Calculated properties

Within PET-OMAD-S (machine-learned potential), cubic Ga1 Li3 Pb1 Te4 (space group P-43m, cubic) (remark: without LO-TO splitting) is found to have a highest zone-center phonon of 318 cm⁻¹.
Within DFT-r2SCAN, orthorhombic Ga4 P1 Sb3 (space group Pmm2, orthorhombic) is found to have a volume of 26.5 Å³ per atom.